With ωB97M-V//ωB97X-D3(BJ), we obtain for gaseous SeMeBr (name: bromo(methyl)selenium) a Br 4p character of the excess-electron orbital in the relaxed anion of 50 %, a Se 4p character of the excess-electron orbital in the relaxed anion of 46 % and an rms radius of the added electron's orbital at the anion equilibrium geometry of 2.2 angstrom.
With ωB97M-V//ωB97X-D3(BJ), we obtain for gaseous SnMeBr3 (name: tribromo(methyl)tin) a Br 4p character of the excess-electron orbital in the relaxed anion of 45 %, a Sn 5s character of the excess-electron orbital in the relaxed anion of 29 %, a Sn 5p character of the excess-electron orbital in the relaxed anion of 17 % and an rms radius of the added electron's orbital at the anion equilibrium geometry of 2.5 angstrom.
With ωB97M-V//ωB97X-D3(BJ), we obtain for gaseous GeFBr2 (name: dibromofluorogermyl radical) a Br 4p character of the excess-electron orbital in the relaxed anion of 48 %, a Ge 4s character of the excess-electron orbital in the relaxed anion of 24 %, a Ge 4p character of the excess-electron orbital in the relaxed anion of 20 %, a F 2p character of the excess-electron orbital in the relaxed anion of 6 % and an rms radius of the added electron's orbital at the anion equilibrium geometry of 2.2 angstrom.
With ωB97M-V//ωB97X-D3(BJ), we obtain for gaseous C6H5Br (name: bromobenzene) a Br 4p character of the excess-electron orbital in the relaxed anion of 47 %, a C 2p character of the excess-electron orbital in the relaxed anion of 37 %, a C 2s character of the excess-electron orbital in the relaxed anion of 10 % and an rms radius of the added electron's orbital at the anion equilibrium geometry of 2.0 angstrom.
Calculations on gaseous GeMe2Br2 (name: dibromodimethylgermane) with ωB97M-V//ωB97X-D3(BJ) yield a Br 4p character of the excess-electron orbital in the relaxed anion of 33 %, a Ge 4p character of the excess-electron orbital in the relaxed anion of 32 %, a Ge 4s character of the excess-electron orbital in the relaxed anion of 20 %, a C 2p character of the excess-electron orbital in the relaxed anion of 7 % and an rms radius of the added electron's orbital at the anion equilibrium geometry of 2.3 angstrom.
Calculations on gaseous SeBr4 (name: selenium tetrabromide) with ωB97M-V//ωB97X-D3(BJ) yield a Br 4p character of the excess-electron orbital in the relaxed anion of 60 %, a Se 4p character of the excess-electron orbital in the relaxed anion of 33 %, a Se 4s character of the excess-electron orbital in the relaxed anion of 5 % and an rms radius of the added electron's orbital at the anion equilibrium geometry of 2.4 angstrom.
Calculations on gaseous PtBr2(CO) (name: dibromo(carbonyl)platinum) with ωB97M-V//ωB97X-D3(BJ) yield a Br 4p character of the excess-electron orbital in the relaxed anion of 40 %, a Pt 5d character of the excess-electron orbital in the relaxed anion of 37 %, a Pt 6s character of the excess-electron orbital in the relaxed anion of 10 % and an rms radius of the added electron's orbital at the anion equilibrium geometry of 2.1 angstrom.
Calculations on gaseous SnHBr3 (name: tribromohydridotin) with ωB97M-V//ωB97X-D3(BJ) yield a Br 4p character of the excess-electron orbital in the relaxed anion of 47 %, a Sn 5s character of the excess-electron orbital in the relaxed anion of 28 %, a Sn 5p character of the excess-electron orbital in the relaxed anion of 18 % and an rms radius of the added electron's orbital at the anion equilibrium geometry of 2.5 angstrom.